First-principles data

## a-HfO$_2$ slab with 6.7 surface OH per nm², reaction [C2H5S]* + Hf(NMe2)4 → NMe2* + [C2H5S]Hf(NMe2)3 (Hf(NMe2)4 = tetrakis(dimethylamido)hafnium) at a full inhibitor layer of ethanethiol (bound by EtSH + OH* → C2H5S* + H2O; 3.3 per nm²), less one molecule per cell,, 1.19 nm² supercell, gas pressure 10 Pa
transition-state theory on rev-vdW-DF2//r2SCAN+rVV10 results
remark: not checked against measurements; an unconfirmed saddle; in the adsorbed product the ligand only bridges to the surface; one patch of a glass that a learned potential made; the separated products may be too high; with estimated vibrations
log10 of the net turnover frequency in s⁻¹ at 150 °C, neglecting competing reactions: -5.3
log10 of the net turnover frequency in s⁻¹ at 250 °C, neglecting competing reactions: -5.8
log10 of the net turnover frequency in s⁻¹ at 350 °C, neglecting competing reactions: -6.1

## a-SiO$_2$ slab with 4.1 surface OH per nm², reaction O-H* + Ru(cymene)(chd) → O-Ru(chd)(cymene·H)* (Ru(cymene)(chd) = (1,3-cyclohexadiene)(p-cymene)ruthenium) at a full inhibitor layer of acetic acid (bound by AcOH + OH* → C2H3O2* + H2O; 3.4 per nm²), less one molecule per cell,, 1.45 nm² supercell, gas pressure 10 Pa
transition-state theory on optB88-vdW//r2SCAN+rVV10 results
remark: not checked against measurements; an unconfirmed saddle; one patch of a glass that a learned potential made; the product can fall back, so it assumes a further step that takes 1 s; the slab has a lower form; with estimated vibrations
log10 of the net turnover frequency in s⁻¹ at 150 °C, neglecting competing reactions: -13.7
log10 of the net turnover frequency in s⁻¹ at 250 °C, neglecting competing reactions: -14.2
log10 of the net turnover frequency in s⁻¹ at 350 °C, neglecting competing reactions: -14.5

## clean Cu(111), reaction SiMe2(NMe2)2 → SiMe2(NMe2)* + NMe2* (SiMe2(NMe2)2 = bis(dimethylamino)dimethylsilane), 0.88 nm² supercell, gas pressure 10 Pa
transition-state theory on r2SCAN+rVV10 results
remark: this method missed its lab check on sticking probabilities; a lower path may exist; crowded by its periodic images; the product can fall back, so it assumes a further step that takes 1 s; with estimated vibrations
log10 of the net turnover frequency in s⁻¹ at 150 °C, neglecting competing reactions: -7.7
log10 of the net turnover frequency in s⁻¹ at 250 °C, neglecting competing reactions: -9.1
log10 of the net turnover frequency in s⁻¹ at 350 °C, neglecting competing reactions: -10.1
log10 of the net turnover frequency in s⁻¹ at 450 °C, neglecting competing reactions: -10.7

## amorphous WO$_3$ with 4.1 OH/nm² (model of the native oxide on W), reaction O-H* + MoCl5 → O-MoCl4* + HCl at a full inhibitor layer of (dimethylamino)trimethylsilane (bound by SiMe3(NMe2) + H* → SiC3H9* + C2H7N; 2.7 per nm²), less one molecule per cell,, 1.46 nm² supercell, gas pressure 10 Pa
transition-state theory on optB88-vdW//r2SCAN+rVV10 results
remark: not checked against measurements; a product has no bond to the surface, and might desorb; a surface atom is drawn up, over an unknown barrier; from a constrained structure, not a true saddle; may be too low, as electrons probably enter the slab's coarsely sampled conduction band; one patch of a glass that a learned potential made; with estimated vibrations
log10 of the net turnover frequency in s⁻¹ at 250 °C, neglecting competing reactions: -5.8
log10 of the net turnover frequency in s⁻¹ at 400 °C, neglecting competing reactions: -4.6
log10 of the net turnover frequency in s⁻¹ at 550 °C, neglecting competing reactions: -3.8

## amorphous Al2O3 with 7.2 OH per nm², reaction O-H* + MoCl5 → O-MoCl4* + HCl at a full inhibitor layer of (dimethylamino)dimethyl(octyl)silane (bound by SiMe2(nOct)(NMe2) + H* → SiC10H23* + C2H7N; 2.7 per nm²), less one molecule per cell,, 1.11 nm² cell, gas at 10 Pa
transition-state theory on rev-vdW-DF2//r2SCAN+rVV10 results
remark: not checked against measurements; energies may be too low, as the slab itself rearranged; one patch of a glass that a learned potential made; the slab has a lower form; with estimated vibrations
log10 of the net turnover frequency in s⁻¹ at 250 °C, neglecting competing reactions: -3.1
log10 of the net turnover frequency in s⁻¹ at 400 °C, neglecting competing reactions: -2.8
log10 of the net turnover frequency in s⁻¹ at 550 °C, neglecting competing reactions: -2.6

## clean Ru(0001), reaction Ru(chd)(CO)3 → C9H7O3Ru* + H* (by C-H scission; Ru(chd)(CO)3 = tricarbonyl(1,3-cyclohexadiene)ruthenium) at a full inhibitor layer of acetic acid (bound by AcOH → C2H3O2* + ½ H2; 7.6 per nm²), less one molecule per cell,, 1.57 nm² supercell, gas pressure 10 Pa
transition-state theory on rev-vdW-DF2//r2SCAN+rVV10 results
remark: not checked against measurements; a product has no bond to the surface, and might desorb; assumes that the H is carried off; with estimated vibrations
log10 of the net turnover frequency in s⁻¹ at 150 °C, neglecting competing reactions: -21.3
log10 of the net turnover frequency in s⁻¹ at 250 °C, neglecting competing reactions: -18.0
log10 of the net turnover frequency in s⁻¹ at 350 °C, neglecting competing reactions: -15.7

## β-Si$_3$N$_4$(0001) with 6.0 OH/nm² and 6.0 NH/nm², reaction O-[C4H12NSi]* + MoO2Cl2 → O-MoOCl2(O[C4H12NSi])* at a full inhibitor layer of bis(dimethylamino)dimethylsilane (bound by SiMe2(NMe2)2 + H* → SiC4H12N* + C2H7N; 2.0 per nm²), less one molecule per cell,, 1.50 nm² supercell, gas pressure 10 Pa
transition-state theory on HSE06-D3(BJ)//r2SCAN+rVV10 results
remark: not checked against measurements; the product can fall back, so it assumes a further step that takes 1 s; the slab has a lower form; with estimated vibrations
log10 of the net turnover frequency in s⁻¹ at 250 °C, neglecting competing reactions: -15.1
log10 of the net turnover frequency in s⁻¹ at 400 °C, neglecting competing reactions: -11.8
log10 of the net turnover frequency in s⁻¹ at 550 °C, neglecting competing reactions: -10.2

## clean W(110), reaction Mo(NtBu)2(NMe2)2 → C12H29MoN4* + H* (by C-H scission; Mo(NtBu)2(NMe2)2 = bis(tert-butylimido)bis(dimethylamido)molybdenum), 1.48 nm² supercell, gas pressure 10 Pa
transition-state theory on r2SCAN+rVV10 results
remark: this method missed its lab check on sticking probabilities; with estimated vibrations
log10 of the net turnover frequency in s⁻¹ at 150 °C, neglecting competing reactions: 4.2
log10 of the net turnover frequency in s⁻¹ at 250 °C, neglecting competing reactions: 4.1
log10 of the net turnover frequency in s⁻¹ at 350 °C, neglecting competing reactions: 4.1
log10 of the net turnover frequency in s⁻¹ at 450 °C, neglecting competing reactions: 4.0

## Cu$_2$O(100) with 5.6 bridging OH/nm² (model of native copper oxide), reaction O-H* + Ru(tmm)(CO)3 → O-Ru(CO)3(tmm·H)* (Ru(tmm)(CO)3 = tricarbonyl(trimethylenemethane)ruthenium) at a full inhibitor layer of bis(dimethylamino)dimethylsilane (bound by SiMe2(NMe2)2 + H* → SiC4H12N* + C2H7N; 1.4 per nm²), 1.43 nm² supercell, gas pressure 10 Pa
transition-state theory on r2SCAN+rVV10 results
remark: not checked against measurements; the product can fall back, so it assumes a further step that takes 1 s; with estimated vibrations
log10 of the net turnover frequency in s⁻¹ at 150 °C, neglecting competing reactions: -14.9
log10 of the net turnover frequency in s⁻¹ at 250 °C, neglecting competing reactions: -14.7
log10 of the net turnover frequency in s⁻¹ at 350 °C, neglecting competing reactions: -14.5

## a-Ta$_2$O$_5$ slab with 4.7 surface OH per nm², reaction [C2H5O]* + HfCl4 → Cl* + [C2H5O]HfCl3 at a full inhibitor layer of ethanol (bound by EtOH + OH* → C2H5O* + H2O; 4.7 per nm²), less one molecule per cell,, 1.27 nm² supercell, gas pressure 10 Pa
transition-state theory on rev-vdW-DF2//r2SCAN+rVV10 results
remark: not checked against measurements; an upper limit; one patch of a glass that a learned potential made; the slab has a lower form; with estimated vibrations
log10 of the net turnover frequency in s⁻¹ at 150 °C, neglecting competing reactions: 4.1
log10 of the net turnover frequency in s⁻¹ at 250 °C, neglecting competing reactions: 4.1
log10 of the net turnover frequency in s⁻¹ at 350 °C, neglecting competing reactions: 4.1

## clean Mo(110), reaction Mo(CO)6 → Mo(CO)5* + CO* at a full inhibitor layer of butanal (bound by butanal → C4H7O* + ½ H2; 5.9 per nm²), 1.54 nm² supercell, gas pressure 10 Pa
transition-state theory on r2SCAN+rVV10 results
remark: not checked against measurements; from a constrained structure, not a true saddle; the final products' energy is unknown; with estimated vibrations
log10 of the net turnover frequency in s⁻¹ at 150 °C, neglecting competing reactions: -54.4
log10 of the net turnover frequency in s⁻¹ at 250 °C, neglecting competing reactions: -44.7
log10 of the net turnover frequency in s⁻¹ at 350 °C, neglecting competing reactions: -38.1

## hydroxylated monoclinic ZrO2(-111), with 4.5 bridging OH per nm², reaction [C6H6N]* + MoCl5 → Cl* + [C6H6N]MoCl4 at a full inhibitor layer of aniline (bound by aniline + OH* → C6H6N* + H2O; 2.3 per nm²), less one molecule per cell,, 1.33 nm² cell, gas at 10 Pa
transition-state theory on rev-vdW-DF2//r2SCAN+rVV10 results
remark: not checked against measurements; in the adsorbed product the ligand only bridges to the surface; its electronic state is in doubt; no saddle was found; other bonds change too; the products lie above the transition state; with estimated vibrations
log10 of the net turnover frequency in s⁻¹ at 250 °C, neglecting competing reactions: 4.1
log10 of the net turnover frequency in s⁻¹ at 400 °C, neglecting competing reactions: 4.1
log10 of the net turnover frequency in s⁻¹ at 550 °C, neglecting competing reactions: 4.0

## Si(100)-2×1:H, with a single H on every dimer atom, reaction Si-H* + MoCp2H2 → Si-MoH2(C5H5)* + CpH (MoCp2H2 = bis(cyclopentadienyl)dihydridomolybdenum), 1.18 nm² supercell, gas pressure 10 Pa
transition-state theory on r2SCAN+rVV10 results
remark: this method missed its lab check on sticking probabilities; a higher saddle may lie on the way; a lower path may exist; an upper limit; with estimated vibrations
log10 of the net turnover frequency in s⁻¹ at 150 °C, neglecting competing reactions: -12.9
log10 of the net turnover frequency in s⁻¹ at 250 °C, neglecting competing reactions: -10.5
log10 of the net turnover frequency in s⁻¹ at 350 °C, neglecting competing reactions: -8.8
log10 of the net turnover frequency in s⁻¹ at 450 °C, neglecting competing reactions: -7.6

## bare cubic TaN(100), distorted, reaction BuPO3H2 → O2P(OH)Bu* + H* (by O-H scission, with the H going to the surface's N; BuPO3H2 = butylphosphonic acid), 1.54 nm² supercell, gas pressure 10 Pa
transition-state theory on r2SCAN+rVV10 results
remark: this method missed its lab check on sticking probabilities; a structure isn't fully relaxed; an upper limit; no saddle was found; the adsorbed molecule has all but reacted; the ideal slab's distortion is peculiar to this cell
log10 of the net turnover frequency in s⁻¹ at 150 °C, neglecting competing reactions: 4.3
log10 of the net turnover frequency in s⁻¹ at 250 °C, neglecting competing reactions: 4.3
log10 of the net turnover frequency in s⁻¹ at 350 °C, neglecting competing reactions: 4.3
log10 of the net turnover frequency in s⁻¹ at 450 °C, neglecting competing reactions: 4.2

## bare TiN(100), reaction [C4H9S]* + MoF6 → F* + [C4H9S]MoF5* at a full inhibitor layer of butanethiol (bound by BuSH → C4H9S* + ½ H2; 5.6 per nm²), 1.78 nm² cell, gas at 10 Pa
transition-state theory on r2SCAN+rVV10 results
remark: not checked against measurements; from a constrained structure, not a true saddle; in the adsorbed product the ligand only bridges to the surface; its electronic state is in doubt; other bonds change too; the adsorbed precursor is ionized, so this holds only at about one per cell; the reference layer relaxed to a lower form; the top may be a constrained point on the way into the layer; with estimated vibrations
log10 of the net turnover frequency in s⁻¹ at 250 °C, neglecting competing reactions: -7.4
log10 of the net turnover frequency in s⁻¹ at 400 °C, neglecting competing reactions: -5.6
log10 of the net turnover frequency in s⁻¹ at 550 °C, neglecting competing reactions: -4.5

## bare TiSi$_2$ (C54) (001), reaction MoCl5 → MoCl4* + Cl* at a full inhibitor layer of pyridine (bound by pyridine → C5H4N* + H*; 3.8 per nm²), less one molecule per cell,, 1.57 nm² supercell, gas pressure 10 Pa
transition-state theory on rev-vdW-DF2//r2SCAN+rVV10 results
remark: not checked against measurements; other bonds change too; the inhibitors move aside, over an unknown barrier; the slab has a lower form; with estimated vibrations
log10 of the net turnover frequency in s⁻¹ at 250 °C, neglecting competing reactions: 4.1
log10 of the net turnover frequency in s⁻¹ at 400 °C, neglecting competing reactions: 4.1
log10 of the net turnover frequency in s⁻¹ at 550 °C, neglecting competing reactions: 4.0

## amorphous TiO2 with 4.1 OH per nm², reaction O-H* + MoCp2H2 → O-MoH(C5H5)2* + H2 (MoCp2H2 = bis(cyclopentadienyl)dihydridomolybdenum), 1.46 nm² cell, gas at 10 Pa
transition-state theory on HSE06-D3(BJ)//r2SCAN+rVV10 results
remark: r2SCAN+rVV10 missed its lab check on sticking probabilities; its electronic state is in doubt; one patch of a glass that a learned potential made
log10 of the net turnover frequency in s⁻¹ at 150 °C, neglecting competing reactions: -3.5
log10 of the net turnover frequency in s⁻¹ at 250 °C, neglecting competing reactions: -0.2
log10 of the net turnover frequency in s⁻¹ at 350 °C, neglecting competing reactions: 0.8
log10 of the net turnover frequency in s⁻¹ at 450 °C, neglecting competing reactions: 0.8